Calculated properties

In the lab, Si (Fd-3m) shows a defect level above the valence band of 0.27 eV (for C, interstitial C, donor (+/0)) and a defect level below the conduction band of 0.9 eV (for C, donor (+/0), interstitial).
Q: What does HISS give for a C interstitial defect in diamond cubic silicon (overall spin moment 1 μB when the defect charge is +1, 0 μB when it is 0) (remark: this method missed its lab check)?
A: The (+/0) defect level above the top of the valence band is 0.51 eV and the (+/0) defect level below the bottom of the conduction band is 0.91 eV.

Q: What does DFT-HSE06 give for a Be-on-Zr substitution in tetragonal zirconium silicate in I4_1/amd, #141 (remark: a charge may not be stable; the host's gap may be too narrow)?
A: The (3+/2+) defect level above the top of the valence band is 0.22 eV and the (3+/2+) defect level below the bottom of the conduction band is 6.24 eV.

Q: What does DFT-r2SCAN give for C on Al's site in α-Al2O3 in R-3c (net spin 1 μB at charge +2 and 0 μB at charge +1) (remark: this method missed its lab check)?
A: The (2+/+) defect level above the top of the valence band is 0.02 eV and the (2+/+) defect level below the bottom of the conduction band is 7.13 eV.

Task: estimate the DFT-HSE06 result for a F-on-As substitution in luzonite-type Ga0.75Al0.25As (alloy with ordered site occupancies).
Answer: (2+/0) defect level above the top of the valence band 0.73 eV and (2+/0) defect level below the bottom of the conduction band 0.94 eV

Task: estimate the DFT-r2SCAN result for N on O's site next to interstitial Li in wurtzite ZnO in P63mc (in its lowest form at each charge) (remark: not checked against measurements).
Answer: (+/0) defect level above the top of the valence band 0.12 eV, pressure coefficient of ε(+1/0) − EV -5 meV/GPa and linear pressure coefficient of E_CBM − ε(+1/0) 15 meV/GPa

Q: What does DFT-HSE06 give for a B-on-Ga substitution in monoclinic ordered Ga0.125Al0.875N in Cm, #8 (alloy with ordered site occupancies) (remark: the host's gap may be too narrow)?
A: The (+/0) defect level above the top of the valence band is 0.49 eV and the (+/0) defect level below the bottom of the conduction band is 4.74 eV.

Q: What does DFT-HSE06 give for a Sc-on-Hf substitution neighboring a Cu interstitial defect in monoclinic hafnia in P2_1/c, #14 (overall spin moment 0 μB when the defect charge is +2, 1 μB when it is +1)?
A: The (2+/+) defect level above the top of the valence band is 0.88 eV and the (2+/+) defect level below the bottom of the conduction band is 4.84 eV.

Q: What does HISS give for a Be-on-Ga substitution neighboring a Mg-on-Ga substitution in wurtzite gallium nitride in P6_3mc, #186 (overall spin moment 1 μB when the defect charge is +1, 0 μB when it is 0) (remark: one charge is never the lowest (negative U); the spin is unsure; this method missed its lab check)?
A: The (+/0) defect level above the top of the valence band is 0.85 eV and the (+/0) defect level below the bottom of the conduction band is 3.21 eV.

Q: What does DFT-HSE06 give for Cu on Hf's site in HfSiO4 in I41/amd (net spin 4 μB at charge +1 and 3 μB at charge 0) (remark: the same atoms are lower as another defect; the spin is unsure)?
A: The (+/0) defect level above the top of the valence band is 0.51 eV and the (+/0) defect level below the bottom of the conduction band is 6.73 eV.

Task: estimate the DD-r2SCAN result for an Y-on-Zr substitution in monoclinic zirconium dioxide in P2_1/c, #14 (μ_tot(q = +1) = 2 μB, μ_tot(q = 0) = 1 μB, q = 0 in a metastable atomic configuration) (remark: the same atoms are lower as another defect; the host itself traps this carrier about as well).
Answer: (+/0) defect level above the top of the valence band 0.83 eV and (+/0) defect level below the bottom of the conduction band 5.18 eV

Task: estimate the DFT-r2SCAN result for a B-on-Si substitution neighboring a C-on-Si substitution in beta-silicon nitride in P6_3/m, #176 (μ_tot(q = 0) = 1 μB, μ_tot(q = -1) = 0 μB, q = -1 in a metastable atomic configuration) (remark: the pair isn't bound at some charges; this method missed its lab check).
Answer: (0/−) defect level above the top of the valence band 1.08 eV and (0/−) defect level below the bottom of the conduction band 3.91 eV

Task: estimate the DFT-HSE06 result for a Mn interstitial defect in magnesium aluminate spinel (remark: a lower state may be missing; less sure for a partly filled d or f shell; the host's gap may be too narrow; this method missed its lab check).
Answer: (+/0) defect level above the top of the valence band 6.56 eV and (+/0) defect level below the bottom of the conduction band 0.63 eV

Task: estimate the DFT-HSE06 result for an Er-on-Ta substitution in Aurivillius-phase strontium bismuth tantalate in Cmc2_1, #36 (remark: the host's gap is unsure; 4f levels left out).
Answer: (0/2−) defect level above the top of the valence band 1.14 eV and (0/2−) defect level below the bottom of the conduction band 2.62 eV

Task: estimate the DFT-r2SCAN result for an extra Ge atom in amorphous La2O3 (mean over cells' lowest sites) (remark: not checked against measurements; a learned potential made the glass).
Answer: (4+/2+) defect level above the top of the valence band 1.61 eV

Task: estimate the r2SCAN with HSE06 band edges + a polaron self-interaction correction result for a Re-on-Zn substitution in cubic ordered Mg0.25Zn0.75Se in P-43m, #215 (alloy with ordered site occupancies) (remark: spin-orbit coupling matters here, and is left out; less sure for a partly filled d or f shell; a charge may not be stable; the host's gap may be too narrow).
Answer: (+/0) defect level above the top of the valence band 1.90 eV and (+/0) defect level below the bottom of the conduction band 0.74 eV

Task: estimate the DFT-r2SCAN result for a N-on-O substitution neighboring a Zn-on-Ga substitution in monoclinic gallium(III) oxide (ground-state structure at each charge state q) (remark: the pair may not be bound; its two charges lie on unlike sites or axes; not checked against measurements).
Answer: (−/2−) defect level above the top of the valence band 2.37 eV, pressure coefficient of ε(-1/-2) − EV 20 meV/GPa and linear pressure coefficient of E_CBM − ε(-1/-2) 25 meV/GPa

Q: What does r2SCAN+rVV10 with HSE06 band edges + a hydrogenic model with r2SCAN's band mass give for an Er-on-Cd substitution in wurtzite cadmium selenide in P6_3mc, #186 (remark: spin-orbit coupling matters here, and is left out; this method missed its lab check; 4f levels left out)?
A: The (+/0) defect level above the top of the valence band is 1.57 eV and the (+/0) defect level below the bottom of the conduction band is 0.02 eV.

Task: estimate the DD-RSH-CAM result for a Li-on-Al substitution in cubic ordered In0.25Al0.75P in P-43m, #215 (alloy with ordered site occupancies) (remark: a charge may not be stable).
Answer: (4+/2+) defect level above the top of the valence band 0.24 eV and (4+/2+) defect level below the bottom of the conduction band 2.31 eV

Q: What does DFT-HSE06 give for a Ca-on-Y substitution neighboring a Zr-on-Y substitution in cubic yttria in Ia-3, #206 (ground-state structure at each charge state q) (remark: not checked against measurements)?
A: The (0/−) defect level above the top of the valence band is 5.44 eV, the pressure coefficient of ε(0/-1) − EV is 17 meV/GPa and the linear pressure coefficient of E_CBM − ε(0/-1) is 12 meV/GPa.

Task: estimate the DFT-HSE06 result for free-standing puckered SnSe ML with Si at one Sn site (remark: one charge is never the lowest in HSE06 (negative U); an unsure charge correction; such values missed their lab check).
Answer: (2+/+) defect level above the top of the valence band 0.54 eV, (2+/+) defect level below the bottom of the conduction band 1.06 eV and Fermi-level position of the +2/+1 charge-state transition, with the vacuum level as zero -4.23 eV

Q: What does HSE06 + a hydrogenic model with r2SCAN's band mass give for a Mg-on-Bi substitution in monoclinic BiSbTe3 in P2/m, #10 (alloy with ordered site occupancies) (remark: an unsure finite-size correction; spin-orbit coupling matters here, and is left out; this method missed its lab check)?
A: The (0/−) defect level above the top of the valence band is 0.00 eV and the (0/−) defect level below the bottom of the conduction band is 0.63 eV.

Q: What does DFT-HSE06 give for a Ta-on-Hf substitution neighboring a H interstitial defect in ordered Hf0.5Zr0.5O2 in Pc, #7 (μ_tot(q = +1) = 1 μB, μ_tot(q = 0) = 0 μB, q = +1 in a metastable atomic configuration) (remark: one charge is never the lowest (negative U))?
A: The (+/0) defect level above the top of the valence band is 3.04 eV and the (+/0) defect level below the bottom of the conduction band is 2.58 eV.

Q: What does PBEsol on r2SCAN geometries give for an extra Mo atom in amorphous TiSi2O6 (mean over cells' lowest sites) (remark: not checked against measurements; a learned potential made the glass; an electronic state is unsure)?
A: The (3+/2+) defect level above the top of the valence band is 1.22 eV and the (2+/+) defect level above the top of the valence band is 1.89 eV.

Q: What does G₀W₀@r2SCAN + r2SCAN relaxation energies give for a Co-on-La substitution in A-lanthana (remark: less sure for a partly filled d or f shell; r2SCAN misplaces the host's 4f levels; a charge may not be stable; an unsure finite-size correction; the host's gap may be too narrow; not converged with the cell's size; not checked against measurements)?
A: The (3−/4−) defect level above the top of the valence band is 5.21 eV.

Q: What does r2SCAN+rVV10 with HSE06 band edges give for a Li-on-Mo substitution in 3R-molybdenum disulphide?
A: The (0/−) defect level above the top of the valence band is 0.27 eV, the (0/−) defect level below the bottom of the conduction band is 1.16 eV, the (−/2−) defect level above the top of the valence band is 0.88 eV and the (−/2−) defect level below the bottom of the conduction band is 0.55 eV.

Task: estimate the DD-r2SCAN result for substitutional Al neighboring substitutional In in germanium-I (overall spin moment 0 μB when the defect charge is 0, 1 μB when it is -1) (remark: the pair isn't bound at some charges).
Answer: (0/−) defect level above the top of the valence band 0.07 eV and (0/−) defect level below the bottom of the conduction band 0.63 eV

Task: estimate the DD-RSH-CAM result for Ta on Ba's site in rhombohedral BaTiO3 in R3m (remark: spin-orbit coupling matters here, and is left out; less sure for a partly filled d or f shell).
Answer: (3+/2+) defect level above the top of the valence band 3.62 eV and (3+/2+) defect level below the bottom of the conduction band 1.57 eV

Task: estimate the G₀W₀@r2SCAN + r2SCAN relaxation energies result for a Sb-on-Al substitution in cubic ordered Ga0.75Al0.25P in P-43m, #215 (alloy with ordered site occupancies) (remark: not converged with the cell's size; not checked against measurements).
Answer: (2+/+) defect level above the top of the valence band 1.25 eV and (+/0) defect level above the top of the valence band 1.63 eV

Task: estimate the r2SCAN+rVV10 result for an adatom of W on free-standing monolayer WSe2 (2H) under 4% biaxial tension (remark: the adatom has sunk in, nearly as a split interstitial; the same atoms are lower as another defect; such values missed their lab check).
Answer: (+/0) defect level above the top of the valence band 0.02 eV, (+/0) defect level below the bottom of the conduction band 1.10 eV and Fermi-level position of the +1/0 charge-state transition, with the vacuum level as zero -5.38 eV

Task: estimate the r2SCAN+rVV10 with HSE06 band edges result for a Bi-on-Ge substitution in orthorhombic germanium selenide (remark: spin-orbit coupling matters here, and is left out; this method missed its lab check).
Answer: (+/−) defect level above the top of the valence band 1.16 eV and (+/−) defect level below the bottom of the conduction band 0.19 eV

Q: What does DFT-HSE06 give for a Co-on-In substitution in bixbyite indium(III) oxide in Ia-3, #206 (at the In site with 6 O neighbors (average distance 2.18 Å), spin moment 4 μB in the 0 charge state and 3 μB in the -1 charge state)?
A: The (0/−) defect level above the top of the valence band is 2.05 eV and the (0/−) defect level below the bottom of the conduction band is 0.55 eV.

Q: What does DD-RSH-CAM give for Ru on Ga's site in GaAlSb2 in P-4m2 (an ordered alloy) (remark: spin-orbit coupling matters here, and is left out; less sure for a partly filled d or f shell)?
A: The (+/0) defect level above the top of the valence band is 0.37 eV, the (+/0) defect level below the bottom of the conduction band is 0.79 eV, the (0/−) defect level above the top of the valence band is 0.64 eV and the (0/−) defect level below the bottom of the conduction band is 0.52 eV.